Computed values

[LDA] intermetallic PdPt5 (C2/m): near-Fermi-level density of states (DOS, window half-width ≈ 0.2 eV) = 1.815 states/eV per atom
[PBEsol] intermetallic VAu (P4/nmm), at the lattice parameters of TiAu: near-Fermi-level density of states (DOS, window half-width ≈ 0.2 eV) = 1.088 states/eV per atom, spin polarization around the Fermi energy = 13.59 %, largest single-site spin moment (m_max) = 0.574 μ_B, directionally averaged bare plasma frequency = 3.833 eV, in-plane Drude plasma frequency = 4.147 eV, free-carrier plasma energy in the c direction = 3.109 eV
[HSE06] LaAu2GeSi (I4mm): near-Fermi-level density of states (DOS, window half-width ≈ 0.2 eV) = 0.231 states/eV per atom, isotropic shear modulus μ (Hill approximation) = 52.92 GPa, VRH Young's modulus = 136.4 GPa, elastic modulus C11 = 179.1 GPa, elastic modulus C12 = 49.18 GPa, elastic modulus C13 = 86.77 GPa
[rev-vdW-DF2] intermetallic CaPdAg (Imma): near-Fermi-level density of states (DOS, window half-width ≈ 0.2 eV) = 0.336 states/eV per atom
[HSE06] TaCrSiC3 (P3m1): near-Fermi-level density of states (DOS, window half-width ≈ 0.2 eV) = 0.236 states/eV per atom, spin polarization around the Fermi energy = -41.20 %, isotropic shear modulus μ (Hill approximation) = 80.72 GPa, VRH Young's modulus = 212.1 GPa, elastic modulus C11 = 348.7 GPa, elastic modulus C12 = 111.1 GPa
[r²SCAN+D3(BJ)] zirconium ditelluride (ZrTe2) (R-3m), [11-20] axis strained uniaxially by +1.2%: near-Fermi-level density of states (DOS, window half-width ≈ 0.2 eV) = 0.198 states/eV per atom, average Fermi velocity = 4.186 10⁵ m/s, elastic strain energy = 0.980 meV per atom, axial stress under uniaxial loading (tensile positive) = 0.834 GPa
[r2SCAN] intermetallic Hf5Pt3 (P-4m2), at the lattice parameters of Ti5Pt3 (remark: doubtful): near-Fermi-level density of states (DOS, window half-width ≈ 0.2 eV) = 0.515 states/eV per atom
[TM] hafnium niobium tungsten carbide HfNbW2C4 (Cmmm), at the lattice parameters of HfNbTi2C4: near-Fermi-level density of states (DOS, window half-width ≈ 0.2 eV) = 0.342 states/eV per atom
[PBEsol] intermetallic MgAu2Al (Cm): near-Fermi-level density of states (DOS, window half-width ≈ 0.2 eV) = 0.228 states/eV per atom, average Fermi velocity = 10.45 10⁵ m/s, isotropic shear modulus μ (Hill approximation) = 33.63 GPa, VRH Young's modulus = 91.42 GPa, directionally averaged bare plasma frequency = 6.690 eV, ⟨ρλ⟩ (orientational average) = 12.82 10⁻¹⁶ Ω m²
[MGGAC] mercury phosphide HgP2 (C2/m): near-Fermi-level density of states (DOS, window half-width ≈ 0.2 eV) = 0.320 states/eV per atom, average Fermi velocity = 8.818 10⁵ m/s
[r²SCAN+SOC] Pd3Pt (I4/mmm): near-Fermi-level density of states (DOS, window half-width ≈ 0.2 eV) = 1.753 states/eV per atom, average Fermi velocity = 2.465 10⁵ m/s
[WC] Ni2In3 (P-3m1), -1% biaxial strain in the (11-20) plane: near-Fermi-level density of states (DOS, window half-width ≈ 0.2 eV) = 0.340 states/eV per atom
[r²SCAN-L] intermetallic CuAl (Pnma) (remark: doubtful): near-Fermi-level density of states (DOS, window half-width ≈ 0.2 eV) = 0.279 states/eV per atom
[BEEF-vdW] hexagonal Sb2Te (P-3m1), +2% biaxial strain in the (0001) plane: near-Fermi-level density of states (DOS, window half-width ≈ 0.2 eV) = 0.049 states/eV per atom, elastic strain energy = 4.906 meV per atom, average in-plane normal stress (+ tensile, − compressive) = 1.178 GPa
[r2SCAN] ZrWS2Te2 (P3m1), pressure: 2 GPa: near-Fermi-level density of states (DOS, window half-width ≈ 0.2 eV) = 0.329 states/eV per atom
[PBEsol] MgNiSb (F-43m), on the lattice of InNiSb: near-Fermi-level density of states (DOS, window half-width ≈ 0.2 eV) = 0.532 states/eV per atom, average Fermi velocity = 6.275 10⁵ m/s, largest single-site spin moment (m_max) = 0.000 μ_B, directionally averaged bare plasma frequency = 5.509 eV, ⟨ρλ⟩ (orientational average) = 10.95 10⁻¹⁶ Ω m²